rhombohedral AgF$_{12}$Fr$_{2}$Ga$_{3}$ (R$\bar{3}$m)
functional: r²SCAN
electron DOS mass m$_{de}$: 0.47 m_e
effective conduction band density of states (300 K): 8.2e+18 per cm³
energy separation to the next conduction band: 2.99 eV
hole DOS mass m$_{dh}$: 38 m_e
effective valence band density of states (300 K): 6e+21 per cm³
splitting of the top two valence bands: 0.00 eV

tetragonal ClF$_{2}$KMn (P4/mmm)
functional: r²SCAN+U
electron DOS mass m$_{de}$: 0.49 m_e
effective conduction band density of states (300 K): 8.5e+18 per cm³
ΔE to next CB (same spin): 0.89 eV
hole effective mass: 6.3 m_e
hole DOS mass m$_{dh}$: 15 m_e
effective valence band density of states (300 K): 1.5e+21 per cm³

monoclinic Ba$_{2}$O$_{9}$P$_{2}$V (C2/c)
functional: r²SCAN+U
electron DOS mass m$_{de}$: 12 m_e
effective conduction band density of states (300 K): 1.1e+21 per cm³
ΔE to next CB (same spin): 0.00 eV
energy offset to the CBM of the other spin channel: 0.72 eV
hole effective mass: 21 m_e
hole DOS mass m$_{dh}$: 12 m_e

Sm2SiO4Te (No. 57)
functional: r²SCAN
electron DOS mass m$_{de}$: 1.2 m_e
effective conduction band density of states (300 K): 3.5e+19 per cm³
energy separation to the next conduction band: 0.07 eV
hole effective mass: 1.1 m_e
hole DOS mass m$_{dh}$: 2.9 m_e
effective valence band density of states (300 K): 1.3e+20 per cm³

rhombohedral AgAl$_{3}$F$_{12}$K$_{2}$ (R$\bar{3}$m)
functional: r²SCAN
electron DOS mass m$_{de}$: 0.65 m_e
effective conduction band density of states (300 K): 1.3e+19 per cm³
energy separation to the next conduction band: 2.98 eV
hole DOS mass m$_{dh}$: 35 m_e
effective valence band density of states (300 K): 5.3e+21 per cm³
splitting of the top two valence bands: 0.00 eV

monoclinic C$_{7}$H$_{5}$O$_{2}$Cl (chlorobenzoic acid) (P2$_{1}$)
functional: r²SCAN+rVV10
electron DOS mass m$_{de}$: 6.8 m_e
effective conduction band density of states (300 K): 4.5e+20 per cm³
energy separation to the next conduction band: 0.00 eV
hole effective mass: 12 m_e
hole DOS mass m$_{dh}$: 17 m_e
effective valence band density of states (300 K): 1.8e+21 per cm³

Tl2Mo7O22 (C2/c)
functional: r²SCAN
electron DOS mass m$_{de}$: 5.4 m_e
effective conduction band density of states (300 K): 3.2e+20 per cm³
energy separation to the next conduction band: 0.00 eV
hole effective mass: 5.4 m_e
hole DOS mass m$_{dh}$: 6.0 m_e
effective valence band density of states (300 K): 3.7e+20 per cm³

cubic Ag$_{3}$Te$_{4}$TlZr (P$\bar{4}$3m)
functional: r²SCAN+rVV10
electron DOS mass m$_{de}$: 1.8 m_e
effective conduction band density of states (300 K): 6e+19 per cm³
energy separation to the next conduction band: 0.41 eV
hole effective mass: 0.71 m_e
hole DOS mass m$_{dh}$: 2.1 m_e
effective valence band density of states (300 K): 7.7e+19 per cm³